Simulation summary

r²SCAN+rVV10 run on monoclinic TiCuAgTe3 (C2/m, No. 12) finished: bulk modulus B = 47 GPa
HSE06 run on tetragonal GaCu3S4 (I-42m, No. 121) finished: formation enthalpy = -0.4 eV atom⁻¹